Q: What does r2SCAN give for a (001)-oriented In2Al surface in C2/c, no. 15 (6.7 Å film)?
A: The density of states within about 0.2 eV of the Fermi level is 0.384 states/eV per atom.

Q: What does r2SCAN give for Cu2CdGeSeS3 in Cm, no. 8?
A: The mean distance from Se to its 4 nearest neighbours is 2.475 Å and the mean distance from S to its 4 nearest neighbours is 2.351 Å.

Task: estimate the HSE06 result for the (100) surface of Sc5Bi4Te in I4/m (9.3 Å film).
Answer: theoretical band gap 0.00 eV

Task: estimate the HSE06 result for Sb substituting for As in CaYNi2As2 in P-3m1 (25% Sb).
Answer: density of states within about 0.4 eV of the Fermi level 0.289 states/eV per atom

Task: estimate the r2SCAN result for an Au dopant on a Zn site (Au(Zn)) (site 1 of 3) in YbZn11 in I41/amd, no. 141 (1 in 22).
Answer: substitution energy -0.60 eV

Q: What does r²SCAN+SOC give for a neutral Ru monovacancy (V(Ru)) (site 4 of 4) in TaRu2RhAl2 in P4mm, no. 99 (48-atom cell, from the pure elements) (remark: doubtful: it includes the strain energy of another functional's geometry)?
A: The defect formation energy is 1.57 eV.

Q: What does PET-MAD-S 1.6 (machine-learned potential) give for AuCuSeS3 in P21/m, no. 11?
A: The lowest optical phonon at the zone centre (negative if imaginary) is 66.17 cm⁻¹.

Task: estimate the rev-vdW-DF2 result for the (110) surface of Sr2PdAg in Fm-3m (10.6 Å film) (remark: doubtful: it includes the strain energy of another functional's geometry).
Answer: surface energy 0.65 J/m2

Q: What does PET-OMAD-S (machine-learned potential) give for neutral antisite Ag on the Au sublattice (Ag(Au)) in Au3Ag7Al in P3, no. 143 (33-atom cell, from the pure elements)?
A: The defect formation energy is 0.17 eV.

Task: estimate the r²SCAN+SOC result for Ba2AuZn3 in Fmmm, no. 69.
Answer: density of states within about 0.4 eV of the Fermi level 0.660 states/eV per atom

Q: What does PBEsol give for Cs2Li2TiSe4 in C222?
A: The volume is 29.5 Å³/atom.

Task: estimate the MS2 result for an In dopant on an Al site (In(Al)) in HfTi2Al4 in I4/mmm, no. 139 (1 in 16).
Answer: density of states within about 0.4 eV of the Fermi level 0.704 states/eV per atom

Task: estimate the PBEsol result for Zr2V3IrGa2 in Imm2, no. 44.
Answer: density of states within about 0.4 eV of the Fermi level 1.042 states/eV per atom, spin polarisation near the Fermi level 3.48 %, largest spin moment on one atom 0.874 μB and energy of mixing from Zr5IrGa2 and V5IrGa2 in the I4/mmm structure 119.5 meV/atom

Task: estimate the HSE06 result for Zr2TaGe2 in P4/mbm, no. 127.
Answer: bulk modulus 162 GPa

Task: estimate the LDA result for a (010)-oriented NiSiSe surface in Pca21, no. 29 (11.4 Å film).
Answer: electron affinity 5.27 eV

Q: What does r2SCAN give for a vanadium dopant on a Sn site in BaCu2SnSe4 in Ama2, no. 40 (1 in 4)?
A: The substitution energy is -0.71 eV.

Q: What does r²SCAN+D3(BJ) give for a free-standing 2D crystal of Ga4Se3S in C2/m, no. 12 (3 layers)?
A: The hole mass (harmonic mean over directions) is 5.729 m_e.

Task: estimate the HSE06 result for a (110) film of Hf3MoRu2 (about 11 Å thick).
Answer: work function 4.31 eV

Task: estimate the r2SCAN result for the (110) surface of Hf8Sn in I4/mmm (13.4 Å film).
Answer: theoretical band gap 0.00 eV

Task: estimate the BLYP result for a (010)-oriented BaSrZnP2 surface in Cmc21, no. 36 (8.3 Å film) (remark: doubtful: it includes the strain energy of another functional's geometry).
Answer: surface energy 0.60 J/m2

Q: What does PBEsol give for a vanadium dopant on a Ti site in Sc3Ti2TaN6 in C2/m, no. 12 (1 in 6)?
A: The substitution energy is 1.56 eV.

Task: estimate the PBEsol result for a neutral Mn vacancy in V3Mn2Co in P4/mmm (24-atom cell).
Answer: density of states within about 0.4 eV of the Fermi level 0.912 states/eV per atom, spin polarisation near the Fermi level 23.15 %, net spin moment of the cell 5.252 μB and largest spin moment on one atom 1.057 μB

Q: What does r²SCAN-L give for NbSn2Se2S4 in C2/m, no. 12?
A: The density of states within about 0.4 eV of the Fermi level is 0.316 states/eV per atom.

Task: estimate the r²SCAN+SOC result for TaNb3C2N2 in P-6m2, no. 187.
Answer: density of states within about 0.2 eV of the Fermi level 0.390 states/eV per atom